Co2NiCu4 (space group P1) was studied in MACE-MPA-0 (machine-learned potential), where its softest optical mode frequency at q = 0 (negative if unstable) equals 134.1 1/cm. Within PET-OMat-S (machine-learned potential), intermetallic Ir$_{5}$Pd (space group P4/mmm, #123) is found to have a softest optical mode frequency at q = 0 (negative if unstable) of 70.65 1/cm. nickel(II) oxide (NiO) (space group Fm$\bar{3}$m, #225) ((001)-plane biaxial strain: +0.8%) was studied in SevenNet-0 (machine-learned potential) (remark: not the ground state), where its softest optical mode frequency at q = 0 (negative if unstable) equals 244.1 1/cm. Within DFT-PBEsol, La2FeTe (space group R-3m) is found to have a softest optical mode frequency at q = 0 (negative if unstable) of 16.69 1/cm.